Calculated properties

crystal  system  functional  remark  result
the reaction acac* → CH3C(O)CHC(CH2)O* + H* on Al/Sc-terminated Al3Sc(111)  acac: acetylacetonate  RPBE//rev-vdW-DF2  -  forward barrier E_a,fwd, referenced to the adsorbed reactant 1.09 eV
BH2N(C(CH3)(NCH(CH3)2))(CH(CH3)2)* → BHN(C(CH3)(NCH(CH3)2))(CH(CH3)2)* + H* on Cu(111)  -  optB88-vdW//rev-vdW-DF2  the same calculation in rev-vdW-DF2 missed its lab check  forward barrier E_a,fwd, referenced to the adsorbed reactant 0.69 eV; apparent activation barrier, referenced to the gas-phase reactant -0.45 eV
the reaction SiH2* → SiH* + H* on Si-terminated MnP-type RhSi(011) (axes b < a < c)  -  r2SCAN+rVV10//rev-vdW-DF2  the same calculation in rev-vdW-DF2 missed its lab check; the saddle has no imaginary mode on a rigid slab  forward barrier E_a,fwd, referenced to the adsorbed reactant 0.49 eV
reaction Mo((CH3)3CN)2(N(CH3)2)2* → Mo((CH3)3CN)2(N(CH3)2)* + N(CH3)2* on Mo(110) precovered with 9.1 O per nm²  1.75 nm² cell  rev-vdW-DF2  this method missed its lab check on clean surfaces' barriers; the layer rearranges into a higher form than its reference, and a lower one may exist; the saddle has no imaginary mode on a rigid slab  forward barrier E_a,fwd, referenced to the adsorbed reactant 0.28 eV
elementary step CH3CH* + * → CH2CH* + H* on Rh(111)  -  optB88-vdW//rev-vdW-DF2  the same calculation in rev-vdW-DF2 missed its lab check  forward barrier E_a,fwd, referenced to the adsorbed reactant 0.56 eV
CH3C(CH2)CH3* → CH3C(CH2)CH2* + H* on Al/Ni-terminated NiAl(110)  -  r2SCAN+rVV10//rev-vdW-DF2  the same calculation in rev-vdW-DF2 missed its lab check  forward barrier E_a,fwd, referenced to the adsorbed reactant 0.96 eV; apparent activation barrier, referenced to the gas-phase reactant 0.41 eV
dissociation of CH3CCH* into CH3CC* and H* on N-terminated ε-TaN(10-11)  -  rev-vdW-DF2  this method missed its lab check  forward barrier E_a,fwd, referenced to the adsorbed reactant 1.31 eV; apparent activation barrier, referenced to the gas-phase reactant -2.22 eV
elementary step OSiO* + * → SiO* + O* on Ir(111)  -  r2SCAN+rVV10//rev-vdW-DF2  the same calculation in rev-vdW-DF2 missed its lab check  forward barrier E_a,fwd, referenced to the adsorbed reactant 1.14 eV
reaction CH3* → CH2* + H* on Al-terminated θ-CuAl2(001) precovered with 4.1 CH3 per nm²  1.46 nm² cell  RPBE//rev-vdW-DF2  the surface itself rearranges  forward barrier E_a,fwd, referenced to the adsorbed reactant 1.58 eV; transition-state energy relative to the separately adsorbed products 1.71 eV; coverage-induced shift of the transition-state energy from its clean-surface value, both relative to the gas phase 0.03 eV
CHCHCHCCH* → CHCHCCH* + CH* on Si-terminated IrSi(011) (lattice parameters b < a < c)  -  r2SCAN+rVV10//rev-vdW-DF2  the same calculation in rev-vdW-DF2 missed its lab check  forward barrier E_a,fwd, referenced to the adsorbed reactant 1.51 eV
elementary step COH* + * → CO* + H* on Co(0001)  -  optB88-vdW//rev-vdW-DF2  the same calculation in rev-vdW-DF2 missed its lab check  forward barrier E_a,fwd, referenced to the adsorbed reactant 1.03 eV
RuO4(ads) → RuO3(ads) + O(ads) on RuAl(100) (Al termination, Ru precoverage 22.3 nm⁻²)  1.07 nm² cell  r2SCAN+rVV10//rev-vdW-DF2  the same calculation in rev-vdW-DF2 missed its lab check on clean surfaces' barriers; the program warned about an electronic state; it may split as it lands; the surface itself rearranges; the layer rearranges into a lower form than its reference; the layer is metastable  forward barrier E_a,fwd, referenced to the adsorbed reactant 1.58 eV
reaction Al(CH3CH(CH2)CH3)2(N(CH3)2)* → Al(CH3CH(CH2)CH3)2* + N(CH3)2* on Al-terminated γ-TiAl(110)  -  RPBE//rev-vdW-DF2  -  forward barrier E_a,fwd, referenced to the adsorbed reactant 0.59 eV; apparent activation barrier, referenced to the gas-phase reactant 0.35 eV
decomposition of adsorbed CHCHO to adsorbed HCO and adsorbed CH on the Ru(0001) surface  -  optB88-vdW//rev-vdW-DF2  the same calculation in rev-vdW-DF2 missed its lab check  forward barrier E_a,fwd, referenced to the adsorbed reactant 0.52 eV
the reaction C2H6* → C2H5* + H* on Si/Ti-terminated Ti5Si3(0001)  -  RPBE//rev-vdW-DF2  the program warned about an electronic state; its magnetic state may differ from rev-vdW-DF2's; the reactant is unbound in this method, so this means little  forward barrier E_a,fwd, referenced to the adsorbed reactant 0.82 eV
CHNH2* → NH2* + CH* on the Mo/N-terminated β-Mo2N(001) surface  -  optB88-vdW//rev-vdW-DF2  the same calculation in rev-vdW-DF2 missed its lab check  forward barrier E_a,fwd, referenced to the adsorbed reactant 0.53 eV
the reaction CHCCCHC* → CHCC* + CHC* on Si-terminated C49-TiSi2(021) (axes a < c < b)  -  RPBE//rev-vdW-DF2  the surface itself rearranges  forward barrier E_a,fwd, referenced to the adsorbed reactant 1.09 eV
CHCC* dissociation into CH* and C2* on the Co/Si-terminated CoSi(100) surface  -  optB88-vdW//rev-vdW-DF2  the same calculation in rev-vdW-DF2 missed its lab check  forward barrier E_a,fwd, referenced to the adsorbed reactant 1.65 eV
MoOBr3_ads → MoBr3_ads + O_ads on silicon-terminated tetragonal MoSi2(112)  -  r2SCAN+rVV10//rev-vdW-DF2  the same calculation in rev-vdW-DF2 missed its lab check; the saddle has no imaginary mode on a rigid slab; the saddle is mainly another motion than the bond's breaking; further bonds break past the saddle  forward barrier E_a,fwd, referenced to the adsorbed reactant 0.16 eV
dissociation of adsorbed SiClF into adsorbed SiF and adsorbed Cl on the Ru/Si-terminated (110) surface of CsCl-type RuSi  -  rev-vdW-DF2  this method missed its lab check  forward barrier E_a,fwd, referenced to the adsorbed reactant 0.60 eV
reaction Rh(Me-amd)(CO)2* → Rh(CH3NC(CH3)NCH2)(CO)2* + H* on Al/Rh-terminated RhAl(110)  Me-amd: N,N'-dimethylacetamidinate  rev-vdW-DF2  this method missed its lab check  forward barrier E_a,fwd, referenced to the adsorbed reactant 0.88 eV; apparent activation barrier, referenced to the gas-phase reactant -2.15 eV
scission of CH3CH(CH2)NCHCNC(CH2)CH3* into CH3CH(CH2)NCHCNC(CH2)CH2* and H* on the (100) face of the δ phase of Ni2Si terminated by Ni (axes b < a < c)  -  optB88-vdW//rev-vdW-DF2  the same calculation in rev-vdW-DF2 missed its lab check  forward barrier E_a,fwd, referenced to the adsorbed reactant 0.98 eV
reaction Hf(N(CH3)2)(NH2)* → Hf(N(CH3)2)(NH)* + H* on Hf/N-terminated HfN(100)  -  RPBE//rev-vdW-DF2  the program warned about an electronic state; the barrier may be too low, as DFT didn't follow the whole path  forward barrier E_a,fwd, referenced to the adsorbed reactant 0.86 eV
reaction Ti(N(CH3)2)Cl2* → Ti(N(CH3)2)Cl* + Cl* on Al-terminated Al3Ti(110)  -  optB88-vdW//rev-vdW-DF2  the same calculation in rev-vdW-DF2 missed its lab check  forward barrier E_a,fwd, referenced to the adsorbed reactant 0.47 eV